Computed values

reaction SiClCH3* → SiCH3* + Cl* on Si-terminated ZrSi2(021) (axes c < a < b)
functional: optB88-vdW//rev-vdW-DF2
remark: not checked against measurements
reaction energy (each species adsorbed separately): -0.65 eV

organosilica glass (SiCOH) with Si:CH3 = 3:1 (model composition Si30C10O55H30), reaction Si-O + H2O → Si-OH + H-O of one molecule with one Si-O bond, one 1.63 Å bond chosen for a low-energy final state, first coordination shell 3 O + 1 C around the attacked Si and 2 Si around the leaving O, whose bond angle is 151°
functional: r²SCAN+rVV10
remark: this method missed its lab check on reaction energies; the glass is a bond-switching model
reaction energy (from the free gas and the empty glass, negative if favourable): -0.76 eV

amorphous SiBCN containing 8 atomic percent hydrogen (modeled as Si28B24N54C8H10), one Ar atom, at one cell's bottleneck, in a ring of 5 Si, 4 B, 1 C and 8 N atoms, centred 1.71 Å from the nearest atom of the undisturbed glass, closest contact Ar to H 1.91 Å, at the transition state
functional: r²SCAN+rVV10
remark: the glass is a bond-switching model
harmonic wavenumber of the guest with the glass held still (highest mode): 240 cm-1
harmonic wavenumber of the guest with the glass held still (2nd highest mode): 110 cm-1

monoclinic Ga2O3, Cr substituting for Ga (Cr_{Ga}), charge +1, spin 1, on the Ga site with 6 O at a mean 2.00 Å, about Cs symmetry, nucleus: Ga with 4 O at 1.83 to 1.89 Å, 3.44 Å from the atom with the most spin, mean of 2 alike
functional: r²SCAN on HSE06 geometries
remark: the isotropic part lacks core polarization; in a test radical the isotropic part was over 25% off the all-electron value
isotropic ⁶⁹Ga hyperfine coupling a: 6.63 MHz
axial ⁶⁹Ga hyperfine coupling b (A∥ = a + 2b): 0.66 MHz

BrF5 → BrF4 + F (gas phase)
functional: PBE0-D3(BJ)//ωB97X-D3(BJ)
remark: not checked against measurements
bond dissociation energy at 0 K: 2.26 eV

bare Mo(110) surface, surface Mo atom (bonded to 10 Mo, and to Cl of the adsorbate; level with the adsorbate-free surface's top heavy atom; one of 3 alike) beside reacted HCl (split into Cl (on Mo) and H (on Mo)), θ = 0.89 nm⁻²
functional: r²SCAN ΔSCF on r²SCAN+rVV10 geometries
remark: other products may be lower
core-level Mo 3d5/2 binding energy (from the Fermi level, calibrated to one measured line): 227.74 eV
core-level Mo 3d5/2 binding-energy shift (relative to the substrate's own line): -0.15 eV
initial-state part of the Mo 3d5/2 shift (relative to the substrate's own line): 0.01 eV
final-state (screening) part of the Mo 3d5/2 shift (relative to the substrate's own line): -0.16 eV

amorphous In-Ga-Zn oxide (In:Ga:Zn = 2:1:3), interstitial H (charge 0; as H on metal; nearest metals Zn at 1.7 Å, Zn at 1.7 Å, Zn at 2.6 Å, Zn at 2.8 Å and Zn at 3.1 Å)
functional: r²SCAN
remark: not checked against measurements; a learned potential made the glass; this form is never the stable one in HSE06
standard deviation of the whole ESR pattern from In, Ga and H hyperfine splittings: 8.3 mT
standard deviation of the whole ESR pattern from In, Ga and H hyperfine splittings (without the nucleus that adds most): 5.3 mT
participation ratio of the spin (as a share of a cell of about 160 atoms): 0.091

free-standing ZrO2 slab (parent phase: monoclinic P21/c, orientation: (010), cation layers: 6), under -1.5% biaxial strain, clean surfaces
functional: one-shot HSE06 on r²SCAN+rVV10 orbitals and geometries
remark: not checked against measurements; the k-mesh can miss a band edge
ionisation energy (mean of both faces): 9.01 eV
electron affinity (mean of both faces): 3.79 eV
theoretical band gap (counting any surface states): 5.22 eV

initially clean, siloxane-terminated α-quartz SiO2(0001) surface after adsorption of 0.7 HBr molecules per nm², reaction HBr(g) → HBr(surface, split or whole), A = 1.44 nm² per surface cell
functional: HSE06//r²SCAN+rVV10
remark: not checked against measurements; a rebuilt layer, which a real surface needn't reach
mean reaction energy (from zero up to this coverage): -0.64 eV

SiO2/4H-SiC stack with (0001) and (000-1) interfaces, Si atom (bonded to 3 O at 1.62 to 1.65 Å; 1.4 Å from the defect's centre; 3.1 Å into the amorphous SiO2 from the interface at the C face (000-1) of 4H-SiC) at an O vacancy (charge 0; 3.8 Å into the amorphous SiO2 from the interface at the C face (000-1) of 4H-SiC) in a stack
functional: PBEsol ΔSCF on HSE06 geometries
remark: atoms' shifts narrowly missed their lab check; one small model of the interface; the frozen core made Si's shifts 12% too large in test molecules
core-level Si 2p binding-energy shift (relative to the same atom without the defect): -0.60 eV
initial-state part of the Si 2p shift (relative to the same atom without the defect): 0.03 eV
final-state (screening) part of the Si 2p shift (relative to the same atom without the defect): -0.63 eV

one Sr atom on free-standing graphene with a divacancy whose 4 rim atoms each carry one H
functional: rev-vdW-DF2 on r²SCAN+rVV10 geometries
remark: the same calculation in r2SCAN+rVV10 missed its lab check
binding energy (at its deepest site, against the free atom, positive if bound): 1.25 eV
energy relative to the free atom (at the transition state for passing through): 2.04 eV
energy relative to an adatom on the pristine sheet (at its deepest site): -0.32 eV
energy relative to an adatom on the pristine sheet (at the transition state for passing through): 2.97 eV

a-InGaZnO (In:Ga:Zn = 2:1:1), In atom (bonded to 5 O at 2.09 to 2.17 Å), no defects, quench #1
functional: LAK on r²SCAN geometries
remark: such values missed their lab check, which had only other elements; a learned potential made the glass
quadrupole coupling C_Q of ¹¹⁵In: 355 MHz

the reaction Ir(CH3NC(CH3)NCH2)* → Ir* + CH3NC(CH3)NCH2* on Ir(111)
functional: harmonic transition-state theory on RPBE//rev-vdW-DF2
log10 of the forward rate constant in s⁻¹ (200 °C): -1.2
log10 of the forward rate constant in s⁻¹ (300 °C): 1.0
log10 of the forward rate constant in s⁻¹ (400 °C): 2.6
log10 of the backward rate constant in s⁻¹ (300 °C, per site at unit coverages): 4.9

Mo3B2 [P4/mbm]
functional: RPBE
remark: not checked against measurements
product ρλ of resistivity and mean free path (constant mean free path, along a): 8.26 ×10⁻¹⁶ Ω m²
product ρλ of resistivity and mean free path (constant mean free path, along c): 11.1 ×10⁻¹⁶ Ω m²
product ρλ of resistivity and mean free path (constant mean free path, averaged over directions): 9.03 ×10⁻¹⁶ Ω m²

pristine Ru(0001), reaction [I]* + HfCp(NMe2)3 → NMe2* + [I]Hf(C5H5)(NMe2)2 (HfCp(NMe2)3 = (cyclopentadienyl)tris(dimethylamido)hafnium) at a full inhibitor layer of iodoethane (bound by EtI → C2H4* + I* + ½ H2; 2.5 per nm²), slab cell with a surface area of 1.57 nm²
functional: r²SCAN+rVV10
remark: not checked against measurements; from a constrained structure, not a true saddle
transition-state energy (relative to the separated reactants): 1.49 eV
activation barrier (from the adsorbed state): 2.43 eV

reactant complex of the gas-phase abstraction Ru(cymene)(chd) + H → Ru(cyclo[C(CH(CH2)(CH3))CHCHC(CH3)CHCH])(chd) + H2, doublet; chd: 1,3-cyclohexadiene, cymene: p-cymene
functional: PW6B95-D3(BJ)//ωB97X-D3(BJ)
remark: not checked against measurements
enthalpy at 298 K relative to the separated reactants: -76.4 kJ/mol

interstitial hydrogen in amorphous indium gallium oxide (In:Ga = 1:5), S8 (180-atom structural model)
functional: r²SCAN
remark: a learned potential made the glass; the activation energy is too high, to judge by measurements
long-range migration barrier from the deepest site (charge +1): 1.38 eV

gas-phase dissociative electron attachment e⁻ + P(OEt) → P + OEt⁻
functional: r²SCAN-D4//ωB97X-D3(BJ)
remark: not checked against measurements
thermochemical threshold energy at 0 K: 1.69 eV

Cu [Fm-3m], Ru solute–vacancy exchange jump into a neighboring Cu site, jump distance 2.53 Å, fractional displacement (0, 0.5, 0.5)
functional: r²SCAN
remark: not checked against measurements; not relaxed in its magnetic state
energy barrier: 1.01 eV

the reaction CH3OH* → CH2OH* + H* on W(110)
functional: harmonic transition-state theory on rev-vdW-DF2
remark: this method missed its lab check on barriers
log10 of the forward rate constant in s⁻¹ (200 °C): 5.8
log10 of the forward rate constant in s⁻¹ (300 °C): 6.8
log10 of the forward rate constant in s⁻¹ (400 °C): 7.6
log10 of the backward rate constant in s⁻¹ (300 °C, per site at unit coverages): 1.3
log10 of the reaction probability per collision from the gas (300 °C): -1.9

the reaction Al(C2H5)* → Al* + C2H5* on Al/Ni-terminated NiAl(110)
functional: rev-vdW-DF2
remark: this method puts whole depositions too far uphill
reaction energy (each species adsorbed separately): 1.25 eV

Cl-covered monoclinic HfO2(-111), 9.2 Cl atoms/nm², reaction Hf(acac)* + 3 Cl* → Hf vacancy + HfCl3(acac)(g) at a top Hf atom (originally bonded to 4 O and 3 Cl), A = 1.31 nm² per surface cell
functional: HSE06-D3(BJ)//r²SCAN+rVV10
remark: not checked against measurements; includes the strain of a crowded layer; may include a rearrangement of the surface
desorption energy of the etch product: 2.36 eV

the gas-phase dissociation Y(tBu)Cl2⁻ → YCl2 + tBu⁻
functional: ωB97M-V//ωB97X-D3(BJ)
remark: not checked against measurements
dissociation energy at 0 K: 3.70 eV

the Σ49 (853)[-111] symmetric tilt grain boundary in bcc Ta
functional: LAK + Landauer transport
remark: the same calculation in r2SCAN missed its lab check
specific resistance: 0.834 fΩ m²
mean electron reflection probability: 57.8 %
Landauer conductance per area: 0.6930 ×10¹⁵ S/m²